- Tl8S3Cl2 (space group C2/m): DD-RSH-CAM with spin-orbit coupling calculated excess of the least direct gap over the band gap by DD-RSH-CAM 0.04 eV
- ZnCN2 (space group I-42d): DD-RSH-CAM with spin-orbit coupling calculated excess of the least direct gap over the band gap by DD-RSH-CAM 0.44 eV